DFT results

the gas-phase ligand exchange MoOCl3 + SiH2I2 → MoOCl2I + SiH2ClI; ωB97M-V//ωB97X-D3(BJ) (remark: not checked against measurements); H(products) − H(reactants) at 298 K: -23.3 kJ mol⁻¹; reaction Gibbs energy ΔrG at 100 °C and 1 bar: -24.0 kJ mol⁻¹; reaction Gibbs energy ΔrG at 200 °C and 1 bar: -24.3 kJ mol⁻¹; reaction Gibbs energy ΔrG at 300 °C and 1 bar: -24.6 kJ mol⁻¹; reaction Gibbs energy ΔrG at 400 °C and 1 bar: -25.0 kJ mol⁻¹
the gas-phase reaction SiH2(NHtBu)2 + H2O → SiH2(NHtBu)(OH) + tBuNH2; ωB97M-V//PBE0-D3(BJ) (remark: not checked against measurements); molar enthalpy of reaction, Δ_rH_m, at 298 K: -39.9 kJ mol⁻¹; ΔrG (298 K, 1 bar): -50 kJ mol⁻¹; ΔrG (500 K, 1 bar): -58 kJ mol⁻¹; ΔrG (700 K, 1 bar): -67 kJ mol⁻¹
gas-phase reaction GeMe3(NHEt) → GeHMe3 + HN=CHMe; ωB97M-V//PBE0-D3(BJ) (remark: not checked against measurements); molar enthalpy of reaction, Δ_rH_m, at 298 K: 97.4 kJ mol⁻¹; ΔrG (298 K, 1 bar): 51 kJ mol⁻¹; ΔrG (500 K, 1 bar): 18 kJ mol⁻¹; ΔrG (700 K, 1 bar): -15 kJ mol⁻¹
gas-phase abstraction reaction of HfCl4 with CH3 to give HfCl3 and CH3Cl; PW6B95-D3(BJ)//ωB97X-D3(BJ) (remark: the same calculation in ωB97M-V missed its lab check on transition metals' reaction enthalpies; strong spin-orbit coupling is left out); H(products) − H(reactants) at 298 K: 144.0 kJ mol⁻¹
gas-phase reaction WOCl4 + HCOOH → WO(HCOO)Cl3 + HCl; r2SCAN-D4//ωB97X-D3(BJ) (remark: the same calculation in ωB97M-V missed its lab check on transition metals' reaction enthalpies); H(products) − H(reactants) at 298 K: -5.0 kJ mol⁻¹
gas-phase reaction Al(N(CH3)2)2Br → Al(N(CH3)2)2 + Br; CCSD(T)//PBE0-D3(BJ) (remark: not checked against measurements); 298 K enthalpy of reaction: 440.7 kJ mol⁻¹
the gas-phase reaction Al(EtCp)Cl2 → Al(EtCp)Cl + Cl; ωB97M(2)//PBE0-D3(BJ) (remark: not checked against measurements); 298 K enthalpy of reaction: 473.3 kJ mol⁻¹
gas-phase protolysis Mo(N(CH3)2)4 + HCl → Mo(N(CH3)2)3Cl + HN(CH3)2; PBE0-D3(BJ)//ωB97X-D3(BJ) (remark: the same calculation in ωB97M-V missed its lab check on transition metals' reaction enthalpies); H(products) − H(reactants) at 298 K: -65.4 kJ mol⁻¹
gas-phase reaction CH3N(CH3)CH2CHNCH3 → HN(CH3)2 + CH3NCCH2; r2SCAN-D4//PBE0-D3(BJ) (remark: not checked against measurements); 298 K enthalpy of reaction: 86.0 kJ mol⁻¹
the gas-phase reaction Ta(iBu)Cl4 → TaHCl4 + Me2C=CH2; ωB97M(2)//PBE0-D3(BJ) (remark: not checked against measurements); molar enthalpy of reaction, Δ_rH_m, at 298 K: 107.9 kJ mol⁻¹
the gas-phase reaction Al(CH3CH(CH2)CH3)F2 → Al(CH3CHCH2)F2 + CH3; CCSD(T)//PBE0-D3(BJ) (remark: not checked against measurements); 298 K enthalpy of reaction: 338.5 kJ mol⁻¹
gas-phase reaction BH2(OEt) → BH + EtOH; ωB97M-V//PBE0-D3(BJ) (remark: not checked against measurements); molar enthalpy of reaction, Δ_rH_m, at 298 K: 500.0 kJ mol⁻¹; ΔrG (298 K, 1 bar): 459 kJ mol⁻¹; ΔrG (500 K, 1 bar): 429 kJ mol⁻¹; ΔrG (700 K, 1 bar): 399 kJ mol⁻¹